With r2SCAN, we obtain for Ba2Cu4Te4O11Cl4 in No. 2 a me* (10° from [1−10]) of 2.8 m_e and a me* (11° from [110]) of 5.2 m_e.
Calculations on BaCu2S2 in No. 70 with r2SCAN yield an electron effective mass me* along the c direction of 0.42 m_e, an electron effective mass along [100] of 0.86 m_e and an electron effective mass along the b axis of 1.0 m_e.